First-principles data

Crystal & Symmetry & Case & Functional & Result \\
\hline
Zr4CO & Pnc2, No. 30 & - & r²SCAN & E_form -1.31 eV atom⁻¹ \\
Mn3Nb(PO4)6 & R3, No. 146 & - & r²SCAN & density ρ 3.26 g cm⁻³; formation energy ΔEcp relative to the most competing phases 43 meV atom⁻¹; atomisation energy per atom 5.31 eV atom⁻¹; D(EF) 0.39 per eV per atom \\
melilite-type Tm2Be2GeO7 & - & - & r²SCAN & density ρ 7.08 g cm⁻³; formation energy ΔEcp relative to the most competing phases 9 meV atom⁻¹ \\
Ag2HgSiSeS3 & Cm, No. 8 & - & a fit to the RPA's screening (on r2SCAN's bands) & range-separation parameter of the model dielectric function 1.25 Å⁻¹ \\
ZnAl2GeN4 & I-42m, No. 121 & - & r²SCAN & cell volume per atom 10.8 Å^3/atom \\
KCuPtSe5 & P21/m, No. 11 & - & r2SCAN+rVV10 & cell volume per atom 24.1 Å^3/atom \\
antiperovskite Ce3AlN & - & neutral N vacancy (VN), N-rich & r²SCAN & E_f 4.10 eV \\
Ag2CdSn3Se8 & R-3m, No. 166 & - & r2SCAN+rVV10 & magnetic moment 0.00 μB/atom \\